Calculated properties

[MACE-MPA-0 (machine-learned potential)] MnN (space group I4/m), (110) surface, 15.8 Å film: E_surf = 0.45 J/m²